[DFT (r2SCAN)] CrFeNi2B4 (space group Pmm2), (111) surface plane: γ_surf = 2.18 J/m2